Within r²SCAN+rVV10, PtTe4 in No. 12 is found to have a bulk modulus of 69 GPa. Within r²SCAN+rVV10, InSb2Se2S2Cl in C2/m is found to have a bulk modulus of 35 GPa. Within DFT (r2SCAN), MgHf2RhPt2Sb3 in P3m1 is found to have a bulk modulus of 131 GPa. Within r²SCAN+U, CaPbFeNbO6 in No. 146 is found to have a bulk modulus of 142 GPa. Mg2Hf2Te4IBr3 in No. 156 was studied in r²SCAN+D4, where its bulk modulus equals 20 GPa. Within DFT (PBEsol), MgCo6Ge2Si4 in No. 191 is found to have a bulk modulus of 197 GPa. PtSiS in No. 146 was studied in r²SCAN+rVV10, where its bulk modulus equals 164 GPa. Co2GaRh3S8 in R-3m was studied in r²SCAN+rVV10, where its bulk modulus equals 107 GPa. Y3SiC in Pm-3m was studied in DFT (r2SCAN), where its bulk modulus equals 90 GPa. LiCr(SeO3)2 in No. 143 was studied in r²SCAN+U, where its bulk modulus equals 55 GPa. LiC8 in No. 191 was studied in DFT (r2SCAN), where its bulk modulus equals 154 GPa. Within r²SCAN+rVV10, HgZn2Al2 in Immm is found to have a bulk modulus of 71 GPa.